We ran r2SCAN on an O atom (bonded to 1 In, 1 Ga and 1 Zn; 3.49 Å from the defect) at an O vacancy holding one H (charge -1; as H on metal; the missing O was bonded to 1 Ga and 2 Zn; nearest metals Ga at 1.8 Å, Zn at 2.0 Å, Zn at 2.7 Å, Ga at 3.0 Å and Ga at 3.3 Å) in amorphous InGaZnO$_4$ cooled from the melt at 3 K/ps (remark: such values missed their lab check; a learned potential made the glass; metals trap two of the electrons, and in HSE06 such forms are almost never as stable as charge +1; includes a lasting rearrangement of the glass) and found that its nuclear quadrupole coupling constant C_Q of ¹⁷O is 4.34 MHz and its η$_Q$ is 0.75.
We ran r2SCAN with semicore states on an O atom (bonded to 2 In, 1 Ga and 1 Zn at 1.93 to 2.42 Å) in amorphous In-Ga-Zn-O (In:Ga:Zn = 2:1:1) (defect-free, melt-quenched sample 4) (remark: such values missed their lab check; a learned potential made the glass) and found that its nuclear quadrupole coupling constant C_Q of ¹⁷O is -1.93 MHz.